DFT results

At the MACE-MPA-0 (machine-learned potential) level, Ti3Ta4NbC4 [P3m1] shows a formation energy of -0.63 eV per atom. According to PET-OMat-S (machine-learned potential), Ba4SiGeTe8 [Pm] has a formation energy of -1.05 eV per atom. At the DFT-LDA level, a nanosheet of In2SiS2Se [P-1] (1 layer) (remark: doubtful: it includes the strain energy of another functional's geometry) shows a formation energy of -0.40 eV per atom. At the DFT (PBEsol) level, BaLaNiO4 [Cmcm] shows a formation energy of -2.37 eV per atom. At the PET-OMat-S (machine-learned potential) level, Zr4RuAlC2 [P-6m2] shows a formation energy of -0.59 eV per atom. According to MACE-MPA-0 (machine-learned potential), CdTaNbO6 [Cm] has a formation energy of -2.55 eV per atom. According to r²SCAN+D3(BJ), Nb2V2CN3 [P3m1] (remark: doubtful: it includes the strain energy of another functional's geometry) has a formation energy of -1.09 eV per atom. According to DFT-LDA, Sr4SnS5 [I4/m] has a formation energy of -1.95 eV per atom. According to DFT (PBEsol), IrNiCuAg4 [Cm] has a formation energy of 0.28 eV per atom. At the optB86b-vdW level, NbW6CN6 [P3m1] (remark: doubtful: it includes the strain energy of another functional's geometry) shows a formation energy of -0.46 eV per atom. According to RPA@r²SCAN, AgAuLiPO4 [I-4] has a formation energy of -1.47 eV per atom. At the DFT (PBEsol) level, Ag5Cu4 [Fmm2] shows a formation energy of 0.09 eV per atom. According to mBEEF, a nanosheet of In3Ga3SSe5 [Cm] (1 layer) (remark: doubtful: it includes the strain energy of another functional's geometry) has a formation energy of -0.57 eV per atom. According to DFT (PBEsol), MgGa2 [P63/mmc] has a formation energy of -0.15 eV per atom. Experiment gives MgGa2 (phase not stated) a formation enthalpy of -0.09575 eV/atom (derived from measured fusion and liquid mixing enthalpies, fusion and mixing calorimetry). At the PET-OMAD-S (machine-learned potential) level, V2Mo13 [P-1] shows a formation energy of -0.06 eV per atom. At the hybrid DFT (HSE06) level, Ni4CoAu2In3 [Pm] shows a formation energy of -0.03 eV per atom. At the DFT (r2SCAN) level, La2Y2SnGeO [Cmcm] shows a formation energy of -1.59 eV per atom. According to DFT (r2SCAN), Pd12SnBiAs2 [P2/m] (remark: doubtful: it includes the strain energy of another functional's geometry) has a formation energy of -0.26 eV per atom. According to DFT-LDA, YSc2Al3N6 [P2/m] (remark: doubtful: it includes the strain energy of another functional's geometry) has a formation energy of -1.65 eV per atom. At the DFT-LDA level, Y2CI2 [R-3m] (remark: doubtful: it includes the strain energy of another functional's geometry) shows a formation energy of -1.34 eV per atom. According to TPSS, SnGe2SSe2 [P3m1] (remark: doubtful: it includes the strain energy of another functional's geometry) has a formation energy of -0.32 eV per atom. According to MACE-MPA-0+D3(BJ) (machine-learned potential), monoclinic SrNb2O6 has a formation energy of -2.98 eV per atom. At the DFT (r2SCAN) level, Ti2NbSn [Ama2] shows a formation energy of -0.30 eV per atom. At the DFT-LDA level, CuAlSSe [Cc] (remark: doubtful: it includes the strain energy of another functional's geometry) shows a formation energy of -0.75 eV per atom. According to DFT-LDA, Zr2CuSi4 [Cmcm] (remark: doubtful: it includes the strain energy of another functional's geometry) has a formation energy of -0.65 eV per atom. According to r²SCAN+D3(BJ)+SOC, LiLuSTe [P3m1] has a formation energy of -1.78 eV per atom. At the hybrid DFT (HSE06) level, Mg7InSn2 [I4/mmm] (remark: doubtful: it includes the strain energy of another functional's geometry) shows a formation energy of -0.14 eV per atom. According to PET-OMat-S (machine-learned potential), PdSnSe2 [R-3m] has a formation energy of -0.30 eV per atom. At the r²SCAN+rVV10+SOC level, In7Te10 [R32] (remark: doubtful: it includes the strain energy of another functional's geometry) shows a formation energy of -0.41 eV per atom. According to r²SCAN+rVV10, CsRbPtBi2 [Cmcm] (remark: doubtful: it includes the strain energy of another functional's geometry) has a formation energy of -0.46 eV per atom. According to DFT (r2SCAN), TaWSi4 [P4/mmm] has a formation energy of -0.35 eV per atom. According to TM, HfZr2S2TeSe3 [Cm] (remark: doubtful: it includes the strain energy of another functional's geometry) has a formation energy of -1.39 eV per atom.